DFT results

r²SCAN predicts that Gd7LuO12 [I212121] has a band gap pressure coefficient of 9.4 meV/GPa, a theoretical dE_g/d ln V of -1.36 eV, a theoretical change in the smallest direct energy gap per unit volumetric strain of -1.84 eV, a logarithmic volume derivative of the magnetic moment of 0.02 and a bulk modulus (K) of 144 GPa.
r²SCAN predicts that LiCa3Si2N5 [C2/c] has a band gap pressure coefficient of -15.1 meV/GPa, a theoretical dE_g/d ln V of 1.66 eV, a theoretical change in the smallest direct energy gap per unit volumetric strain of 1.46 eV and a bulk modulus (K) of 110 GPa.
r²SCAN predicts that K₂Hf₃OF₁₂ [#166] has a band gap pressure coefficient of 43.2 meV/GPa, a theoretical dE_g/d ln V of -2.47 eV, a theoretical change in the smallest direct energy gap per unit volumetric strain of -2.51 eV and a bulk modulus (K) of 57.2 GPa.
r²SCAN gives Ca6Si2O [Fm-3m] a band gap pressure coefficient of -23.5 meV/GPa, a theoretical dE_g/d ln V of 1.12 eV, a theoretical change in the smallest direct energy gap per unit volumetric strain of 1.60 eV and a bulk modulus (K) of 47.6 GPa.
r2SCAN+rVV10 predicts that C₁₂H₁₆F₄O₄ [#2] has a band gap pressure coefficient of -35.9 meV/GPa, a theoretical dE_g/d ln V of 0.51 eV, a theoretical change in the smallest direct energy gap per unit volumetric strain of 0.53 eV and a bulk modulus (K) of 14.2 GPa.
r²SCAN predicts that YCu₂ScO₄ [#164] has a band gap pressure coefficient of 5.6 meV/GPa, a theoretical dE_g/d ln V of -0.73 eV, a theoretical change in the smallest direct energy gap per unit volumetric strain of -0.55 eV and a bulk modulus (K) of 131 GPa.
r²SCAN gives Ca3SeO6 [R-3] a band gap pressure coefficient of 54.8 meV/GPa, a theoretical dE_g/d ln V of -6.41 eV, a theoretical change in the smallest direct energy gap per unit volumetric strain of -7.10 eV and a bulk modulus (K) of 117 GPa.
r2SCAN+U predicts that MnTi₃Sn₂(PO₄)₆ [#146] has a band gap pressure coefficient of 24.7 meV/GPa, a theoretical dE_g/d ln V of -1.20 eV, a theoretical change in the smallest direct energy gap per unit volumetric strain of -1.15 eV, a logarithmic volume derivative of the magnetic moment of 0.00 and a bulk modulus (K) of 48.6 GPa.
r2SCAN+U gives TiTaVO₆ [#102] a band gap pressure coefficient of -7.9 meV/GPa, a theoretical dE_g/d ln V of 1.83 eV, a theoretical change in the smallest direct energy gap per unit volumetric strain of 1.75 eV, a logarithmic volume derivative of the magnetic moment of 0.23 and a bulk modulus (K) of 233 GPa.
r²SCAN predicts that BeS [P63mc] has a band gap pressure coefficient of -22.0 meV/GPa, a theoretical dE_g/d ln V of 2.14 eV, a theoretical change in the smallest direct energy gap per unit volumetric strain of 0.70 eV and a bulk modulus (K) of 97.4 GPa. In experiments on BeS (F-43m), the bulk modulus is 105 GPa.
r²SCAN predicts that Cd₂B₂O₅ [#2] has a band gap pressure coefficient of 40.7 meV/GPa, a theoretical dE_g/d ln V of -4.13 eV, a theoretical change in the smallest direct energy gap per unit volumetric strain of -4.24 eV and a bulk modulus (K) of 101 GPa.
r2SCAN+rVV10 gives Zn₂MnTe₃ [#9] a band gap pressure coefficient of -35.8 meV/GPa, a theoretical dE_g/d ln V of 1.74 eV, a logarithmic volume derivative of the magnetic moment of 0.15 and a bulk modulus (K) of 48.6 GPa.
r2SCAN+rVV10 gives RbBaPS₄ [#62] a band gap pressure coefficient of -97.5 meV/GPa, a theoretical dE_g/d ln V of 2.33 eV, a theoretical change in the smallest direct energy gap per unit volumetric strain of 2.18 eV and a bulk modulus (K) of 23.9 GPa.
r2SCAN+rVV10 predicts that NbOI₃ [#5] has a band gap pressure coefficient of -16.4 meV/GPa, a theoretical dE_g/d ln V of 0.26 eV, a theoretical change in the smallest direct energy gap per unit volumetric strain of 0.17 eV and a bulk modulus (K) of 15.8 GPa.
r²SCAN gives YScO3 [Pnma] a band gap pressure coefficient of 9.5 meV/GPa, a theoretical dE_g/d ln V of -1.66 eV, a theoretical change in the smallest direct energy gap per unit volumetric strain of -1.66 eV and a bulk modulus (K) of 176 GPa.
r²SCAN predicts that Y₃SbO₃ [#12] has a band gap pressure coefficient of 13.9 meV/GPa, a theoretical dE_g/d ln V of -1.47 eV, a theoretical change in the smallest direct energy gap per unit volumetric strain of -1.62 eV and a bulk modulus (K) of 106 GPa.
r²SCAN predicts that HfZr₂Ni₄Bi₂Sb₂ [#121] has a band gap pressure coefficient of 12.7 meV/GPa, a theoretical dE_g/d ln V of -1.41 eV and a bulk modulus (K) of 111 GPa.
r2SCAN+rVV10 gives BaMnSe₂ [#14] a band gap pressure coefficient of -83.8 meV/GPa, a theoretical dE_g/d ln V of 3.30 eV, a theoretical change in the smallest direct energy gap per unit volumetric strain of 2.95 eV, a logarithmic volume derivative of the magnetic moment of 0.12 and a bulk modulus (K) of 39.4 GPa.
r²SCAN gives BiCu₂O₂(PO₄) [#62] a band gap pressure coefficient of 5.3 meV/GPa, a theoretical dE_g/d ln V of -0.56 eV, a theoretical change in the smallest direct energy gap per unit volumetric strain of -0.49 eV, a logarithmic volume derivative of the magnetic moment of 0.00 and a bulk modulus (K) of 105 GPa.
r²SCAN gives ZnSiTeO6 [P-31c] a band gap pressure coefficient of 39.0 meV/GPa, a theoretical dE_g/d ln V of -5.97 eV, a theoretical change in the smallest direct energy gap per unit volumetric strain of -6.55 eV and a bulk modulus (K) of 153 GPa.
r²SCAN predicts that RbZn(SO₄)Cl [#14] has a band gap pressure coefficient of 83.5 meV/GPa, a theoretical dE_g/d ln V of -1.53 eV, a theoretical change in the smallest direct energy gap per unit volumetric strain of -1.93 eV and a bulk modulus (K) of 18.4 GPa.
r²SCAN predicts that Pb2B2O5 [P1] has a band gap pressure coefficient of -40.8 meV/GPa, a theoretical dE_g/d ln V of 1.95 eV, a theoretical change in the smallest direct energy gap per unit volumetric strain of 1.75 eV and a bulk modulus (K) of 47.8 GPa.
r2SCAN+rVV10 predicts that Na₂ReBr₆ [#148] has a band gap pressure coefficient of -103 meV/GPa, a theoretical dE_g/d ln V of 1.50 eV, a theoretical change in the smallest direct energy gap per unit volumetric strain of 1.11 eV, a logarithmic volume derivative of the magnetic moment of 0.09 and a bulk modulus (K) of 14.5 GPa.
r2SCAN+rVV10 predicts that C₆H₈KN₅O₂ [#15] has a band gap pressure coefficient of -33.0 meV/GPa, a theoretical dE_g/d ln V of 0.47 eV, a theoretical change in the smallest direct energy gap per unit volumetric strain of 0.40 eV and a bulk modulus (K) of 14.1 GPa.
r2SCAN+U predicts that CaFe₄O₆ [#63] has a band gap pressure coefficient of 0.3 meV/GPa, a theoretical dE_g/d ln V of -0.05 eV, a theoretical change in the smallest direct energy gap per unit volumetric strain of 0.14 eV, a logarithmic volume derivative of the magnetic moment of 0.08 and a bulk modulus (K) of 168 GPa.
r²SCAN predicts that Y2Cu2O2TeS [P4mm] has a band gap pressure coefficient of 46.8 meV/GPa, a theoretical dE_g/d ln V of -4.15 eV, a theoretical change in the smallest direct energy gap per unit volumetric strain of -4.15 eV and a bulk modulus (K) of 88.7 GPa.
r2SCAN+rVV10 gives Sr₃Mg₂Cu₂Sb₄ [#164] a band gap pressure coefficient of -23.2 meV/GPa, a theoretical dE_g/d ln V of 1.12 eV, a theoretical change in the smallest direct energy gap per unit volumetric strain of -2.11 eV and a bulk modulus (K) of 48.4 GPa.
r2SCAN+rVV10 predicts that KHoS₂ [#166] (remark: 4f levels left out) has a band gap pressure coefficient of -45.8 meV/GPa, a theoretical dE_g/d ln V of 2.32 eV, a theoretical change in the smallest direct energy gap per unit volumetric strain of 2.32 eV and a bulk modulus (K) of 50.7 GPa.
r²SCAN gives AgNbWO₆ [#163] a band gap pressure coefficient of -53.7 meV/GPa, a theoretical dE_g/d ln V of 3.27 eV, a theoretical change in the smallest direct energy gap per unit volumetric strain of 3.86 eV and a bulk modulus (K) of 60.9 GPa.
r2SCAN+rVV10 gives Ba₂MgSb₂ [#36] a band gap pressure coefficient of -38.7 meV/GPa, a theoretical dE_g/d ln V of 1.24 eV, a theoretical change in the smallest direct energy gap per unit volumetric strain of 1.05 eV and a bulk modulus (K) of 32.0 GPa.
r2SCAN+rVV10 predicts that Ag₂ZnSnTeS₃ [#8] has a band gap pressure coefficient of 32.9 meV/GPa, a theoretical dE_g/d ln V of -1.90 eV, a theoretical change in the smallest direct energy gap per unit volumetric strain of -1.91 eV and a bulk modulus (K) of 57.7 GPa.
r2SCAN+U gives Ni₃Cr₁₀O₁₈ [#147] a band gap pressure coefficient of 4.1 meV/GPa, a theoretical dE_g/d ln V of -0.90 eV, a theoretical change in the smallest direct energy gap per unit volumetric strain of -0.90 eV, a logarithmic volume derivative of the magnetic moment of 0.25 and a bulk modulus (K) of 221 GPa.